{"formula": "Y3ThCoC3", "sg": "Imm2", "xc": "PBEsol", "isochoric thermal pressure coefficient γ_V at 300 K calculated with PBEsol [MPa/K]": 2.16, "PBEsol magnitude of the thermal pressure coefficient αK_T at T = 300 K [MPa/K]": 2.16}